First-principles data

- Al2TaTi (space group Pmmm): revPBE electronic density of states near the Fermi level (within about 0.2 eV) 0.617 states/eV per atom, mean Fermi velocity ⟨v_F⟩ 4.200 10⁵ m/s
- Ge2ScGaTe5 (space group P3m1): rSCAN electronic density of states near the Fermi level (within about 0.2 eV) 0.374 states/eV per atom
- PdNiSi2 (space group P21), +1.5% (100) biaxial strain: GGA-PBEsol electronic density of states near the Fermi level (within about 0.2 eV) 0.269 states/eV per atom, strain energy 2.832 meV/atom, average in-plane stress (tensile positive) 2.414 GPa
- Cu2OSe (space group R-3m): r²SCAN electronic density of states near the Fermi level (within about 0.2 eV) 0.426 states/eV per atom, mean Fermi velocity ⟨v_F⟩ 5.400 10⁵ m/s
- PtCoB (space group Ima2): AM05 electronic density of states near the Fermi level (within about 0.2 eV) 0.873 states/eV per atom, spin polarisation of the electronic states near the Fermi level -36.39 %, maximum local spin moment 0.568 μB
- Mo3W2Nb (space group C2/m), (010)-plane biaxial strain: +1.6%, cell clamped out of plane: GGA-PBEsol electronic density of states near the Fermi level (within about 0.2 eV) 0.471 states/eV per atom, strain energy 14.62 meV/atom, average in-plane stress (tensile positive) 9.373 GPa
- NiPtCo2Si4 (space group Pm), -2.4% axial strain in the [010] direction: GGA-PBEsol electronic density of states near the Fermi level (within about 0.2 eV) 0.281 states/eV per atom, strain energy 1.905 meV/atom, uniaxial stress σ (positive in tension) -1.703 GPa
- Cu2Ag2PF (space group P4mm), at p = 15 GPa: AM05 electronic density of states near the Fermi level (within about 0.2 eV) 0.236 states/eV per atom
- Hg2Th (space group P63/mmc): LAK electronic density of states near the Fermi level (within about 0.2 eV) 0.271 states/eV per atom
- BiAgPCl (space group Pm), at p = 1.5 GPa: PBEsol+D3(BJ) electronic density of states near the Fermi level (within about 0.2 eV) 0.213 states/eV per atom
- Ru2PbSrO6 (space group P4/mmm): LDA (remark: doubtful) electronic density of states near the Fermi level (within about 0.2 eV) 0.883 states/eV per atom
- Sn4LiNaAs4 (space group P2/m), (001)-plane biaxial strain: +1.6%, cell clamped out of plane: r²SCAN electronic density of states near the Fermi level (within about 0.2 eV) 0.301 states/eV per atom, strain energy 4.847 meV/atom, average in-plane stress (tensile positive) 1.825 GPa
- Li2CdSb (space group Fm-3m): r²SCAN (remark: doubtful) electronic density of states near the Fermi level (within about 0.2 eV) 0.255 states/eV per atom, mean Fermi velocity ⟨v_F⟩ 10.06 10⁵ m/s
- ZrSbH3 (space group Cmcm): GGA-PBE electronic density of states near the Fermi level (within about 0.2 eV) 0.231 states/eV per atom
- IrRuSi4 (space group P4/mmm), in the RuCoSi4 lattice: GGA-PBEsol electronic density of states near the Fermi level (within about 0.2 eV) 0.486 states/eV per atom
- hcp Ir (space group P63/mmc), +3% biaxial strain in the (11-20) plane, other dimensions held: GGA-PBE electronic density of states near the Fermi level (within about 0.2 eV) 1.353 states/eV per atom, strain energy 61.34 meV/atom, average in-plane stress (tensile positive) 20.62 GPa